Simulation summary

| Compound | Case | Method | Remark | Log10 of the uptake rate on Mo(110) over that on HfO2 (150 °C) | Log10 of the uptake rate on Mo(110) over that on HfO2 (250 °C) | Log10 of the uptake rate on Mo(110) over that on HfO2 (350 °C) |
|---|---|---|---|---|---|---|
| bare Mo(110) versus amorphous HfO2 with 6.7 OH per nm² | initial uptake of tetrakis(dimethylamido)hafnium after the inhibitor 3-hexyne (100 Pa; a layer with a one-molecule gap in each cell wherever it stays), precursor at 10 Pa | transition-state theory on r2SCAN+rVV10 (no better than guessing on published processes) | this method missed its lab check on sticking probabilities; first steps on ideal surfaces, not a film's selectivity; one patch of a glass that a learned potential made; this approach missed its lab check on selectivity; uptake on Mo(110) is rough | -5.9 | -6.7 | -7.2 |